Simulation summary

Al3Mg (#65)
functional: PBE
remark: doubtful: the k-mesh, or the interpolation on it, may be too coarse
electronic density of states near the Fermi level (within about 0.2 eV): 0.336 states/eV per atom
average vF: 10.44 10⁵ m/s

HfNiSi2 (Pmn21)
functional: r2SCAN
electronic density of states near the Fermi level (within about 0.2 eV): 0.278 states/eV per atom

Ca2IrO6Sr (#225), with the lattice vectors of Ba2SrIrO6
functional: PBEsol
electronic density of states near the Fermi level (within about 0.2 eV): 0.504 states/eV per atom
spin polarization around the Fermi energy: 10.92 %
maximum site-projected spin moment: 1.067 μ_B

Ga2InN4Y (#47), at p = 10 GPa
functional: PBEsol
remark: doubtful
electronic density of states near the Fermi level (within about 0.2 eV): 0.107 states/eV per atom